Simulation summary

Nb in place of one Mo atom 1.7 Å below the Si-terminated hexagonal MoSi2(10-11) surface | r²SCAN+rVV10 on rescaled rev-vdW-DF2 geometries (remark: the same calculation in rev-vdW-DF2 missed its lab check on pure metals) | formation energy of substitutional Nb on the Mo site (referenced to the elemental solids) -0.37 eV | segregation energy ΔE_seg referenced to a like site 4.6 Å beneath the surface (negative values favour this site) -0.20 eV
Ta in place of one Si atom in the top plane of the Si-terminated C49-TiSi2(021) surface, axes a < c < b | BEEF-vdW on rescaled rev-vdW-DF2 geometries (remark: the same calculation in rev-vdW-DF2 missed its lab check on pure metals; the real surface would probably be partly covered by its own adatoms; metastable, as the impurity lies lower away from the site) | formation energy of substitutional Ta on the Si site (referenced to the elemental solids) 1.86 eV | segregation energy ΔE_seg referenced to a like site 5.4 Å beneath the surface (negative values favour this site) 0.42 eV
substitutional Sn at a site 0.3 Å below the Ru(101̄1) surface | r²SCAN+rVV10 on rescaled rev-vdW-DF2 geometries (remark: the same calculation in rev-vdW-DF2 missed its lab check on pure metals) | substitutional defect formation energy with chemical potentials from solid α-Sn and solid Ru -1.64 eV | segregation energy ΔE_seg referenced to a like site 4.4 Å beneath the surface (negative values favour this site) -2.32 eV
bromine incorporated at one Al lattice site 5.7 Å beneath the NiAl(100) surface (Al-terminated) | rev-vdW-DF2 (remark: this method missed its lab check on pure metals; the clean slab may be magnetic) | substitution energy ΔE_sub (Br source: HBr gas minus 0.5 H₂, Al sink: solid Al) 4.29 eV
Nb in place of one Ti atom 0.4 Å below the Si/Ti-terminated TiSi(210) surface, axes b < c < a | r²SCAN+rVV10 on rescaled rev-vdW-DF2 geometries (remark: the same calculation in rev-vdW-DF2 missed its lab check on pure metals) | formation energy of substitutional Nb on the Ti site (referenced to the elemental solids) 0.35 eV | segregation energy ΔE_seg referenced to a like site 5.1 Å beneath the surface (negative values favour this site) 0.14 eV
Ni(100) (FM state) with Zn on one Ni site 5.2 Å deep | RPBE on rescaled rev-vdW-DF2 geometries (remark: the same calculation in rev-vdW-DF2 missed its lab check on pure metals) | formation energy of substitutional Zn on the Ni site, referenced to solid Zn and ferromagnetic solid Ni -0.40 eV
one Pt atom filling a single Ni vacancy 3.3 Å beneath the Ni/Si-terminated (010) facet of NiSi, indexed with b < a < c | BEEF-vdW on rescaled rev-vdW-DF2 geometries (remark: the same calculation in rev-vdW-DF2 missed its lab check on pure metals) | formation energy of substitutional Pt on the Ni site, referenced to solid Pt and ferromagnetic solid Ni -0.14 eV | segregation energy ΔE_seg referenced to a like site 5.0 Å beneath the surface (negative values favour this site) -0.01 eV
one Zr atom filling a single Co vacancy 1.9 Å beneath the Co/Si-terminated (110) facet of CoSi₂, Zr shifts off the site during geometry optimization | rev-vdW-DF2 (remark: this method missed its lab check on pure metals; a host atom moved far off its site) | formation energy of substitutional Zr on the Co site, referenced to solid Zr and ferromagnetic solid Co 1.00 eV | segregation energy ΔE_seg referenced to a like site 3.8 Å beneath the surface (negative values favour this site) -1.15 eV
Sn substituting for one Ti atom at a depth of 0.2 Å in Si/Ti-terminated Ti₅Si₃(0001) | r²SCAN+rVV10 on rescaled rev-vdW-DF2 geometries (remark: the same calculation in rev-vdW-DF2 missed its lab check on pure metals; the slab may have a lower magnetic state) | substitutional defect formation energy with chemical potentials from solid α-Sn and solid Ti 0.18 eV | segregation energy ΔE_seg referenced to a like site 5.1 Å beneath the surface (negative values favour this site) -2.05 eV